At the PBEsol on HSE06 geometries level, an interstitial manganese atom in Si (charge +2, spin 5/2, about Td symmetry, nucleus: Si with 4 Si at 2.35 to 2.36 Å, 4.54 Å from the atom with the most spin, mean of 12 alike) shows a site spin magnetisation (Voronoi-cell integration) of 0.010 electrons.